{"formula": "a-InGaZnO4", "case": "O atom (bonded to 2 In and 2 Zn; 2.78 Å from the defect) at interstitial H (charge +1; as a hydroxyl; nearest metals Ga at 2.4 Å, Zn at 2.5 Å, Zn at 2.7 Å, Zn at 2.8 Å and Ga at 2.9 Å)", "xc": "HSE06 on r2SCAN geometries", "remark": "such values missed their lab check; a learned potential made the glass; includes a lasting rearrangement of the glass", "oxygen-17 quadrupolar coupling C_Q [MHz]": 3.19}